Calculated properties

tetragonal SnInAgSe4 [I-4] was studied in r²SCAN+rVV10, where its V/N equals 28 A^3/atom.